crystal	symmetry	system	theory	remark	result
NbGa	I4₁/amd, tetragonal	-	PBEsol	-	volume per atom 16.2 Å³/atom
TiV₄Mo	Cmmm, orthorhombic	-	r2SCAN	-	volume per atom 14.2 Å³/atom
IrPdGe2	Pmn21	(100) surface, 3.6 Å film	r²SCAN+SOC	-	electronic DOS in a window of about ±0.2 eV centered on the Fermi energy 0.553 states/eV per atom
Cu₆InSi	Pmm2, orthorhombic	-	PBEsol	-	electronic DOS in a window of about ±0.4 eV centered on the Fermi energy 0.288 states/eV per atom
Cd₂Hg₃S₃Se₂	Imm2, orthorhombic	(010) slab, 4.2 Å thick film	SOGGA	-	computed electronic band gap 1.39 eV
InGa₂Al₅P₈	Pm, monoclinic	point defect Zn_Al (site 3 of 5), 1 of 10 replaced	r2SCAN	-	lattice parameter along the a axis 6.425 Å; length of lattice vector b 3.858 Å; unit-cell parameter c 13.57 Å; average nearest-neighbor distance at the 4-coordinate dopant site 2.361 Å; atomic volume change ΔΩ/Ω0 -0.271 %
CdInGaSe2Te2	C2	neutral Ga-on-In antisite, 35-atom cell	LDA	-	computed widest DOS gap near the Fermi level EF 0.829 eV; computed highest occupied to lowest unoccupied eigenvalue gap 0.829 eV
Sr₅Pb₃F	Fmmm, orthorhombic	point defect Fᵢ⁰, 36-atom supercell	N12	-	electronic DOS in a window of about ±0.4 eV centered on the Fermi energy 0.557 states/eV per atom
Hf₄N₅	I4/m, tetragonal	point defect P_N (4-fold site), 1 of 20 replaced	r2SCAN	-	lattice parameter along the a axis 7.252 Å; unit-cell parameter c 4.417 Å; average nearest-neighbor distance at the 4-coordinate dopant site 2.437 Å; atomic volume change ΔΩ/Ω0 2.817 %
AgCuAu₂Sn₂	C2/m, monoclinic	point defect In_Ag, 1 of 6 replaced	HSE06	-	ΔE_sub 0.16 eV
HfPd₂P₂	P-3m1, trigonal	-	r2SCAN	-	lattice parameter along the a axis 3.898 Å; unit-cell parameter c 6.203 Å
Y₂PdGa	P4/mmm, tetragonal	(110) slab, 4.9 Å thick film	HSE06	doubtful: it includes the strain energy of another functional's geometry	surface energy γ 1.12 J/m2
Mg₂HgZn₂Se₅	R3m, rhombohedral	(11-20) slab, 4.1 Å thick film	HSE06	-	surface energy γ 0.26 J/m2
In₂Al₃P₄Sb	R3m, rhombohedral	(11-20) slab, 8.2 Å thick film	TASK	-	conduction band minimum below the vacuum level 3.60 eV
Ni2CuAl4	R3m	neutral Al vacancy (site 1 of 4), 28-atom cell, from the pure elements	HSE06	doubtful: it includes the strain energy of another functional's geometry	ΔEf 1.73 eV
Ir4Rh4Ni	I4/mmm	(100) surface, 8.0 Å film	LDA	-	work function φ 4.58 eV
L12 TiAl₃	-	point defect Pb_Ti, 6.25% Pb-doped	HSE12s	-	electronic DOS in a window of about ±0.4 eV centered on the Fermi energy 0.439 states/eV per atom
YScO₄	Cm, monoclinic	(010) slab, 8.9 Å thick film	PBEsol	-	surface energy γ 1.31 J/m2
Ti₆GaSi	P-6m2, hexagonal	point defect v_Ti⁰ (site 1 of 2), pure-element reservoirs, 24-atom supercell	MACE-MPA-0 (machine-learned potential)	-	ΔEf 1.60 eV
MgTeMoO₆	P2₁2₁2, orthorhombic	-	HISS+SOC	-	computed smallest valence-to-conduction band gap at the same k-point 4.791 eV; orientationally averaged effective hole mass (harmonic average) 2.886 m0
Ti₃Zn₂O	P4₁32, cubic	(001) slab, 10.1 Å thick film	WC	-	electronic DOS in a window of about ±0.2 eV centered on the Fermi energy 0.898 states/eV per atom
Sr₈BiSb₅	I-4, tetragonal	point defect v_Sb⁰ (site 2 of 2), 28-atom supercell	r2SCAN	-	electronic DOS in a window of about ±0.4 eV centered on the Fermi energy 0.433 states/eV per atom
BaCo2B2	I4/mmm	neutral B vacancy, 25-atom cell, from the pure elements	HSE06	doubtful: it includes the strain energy of another functional's geometry	ΔEf 2.81 eV
FeBi₂HfO₆	P2₁/c, monoclinic	(010) slab, 9.0 Å thick film	r2SCAN	-	surface energy γ 0.78 J/m2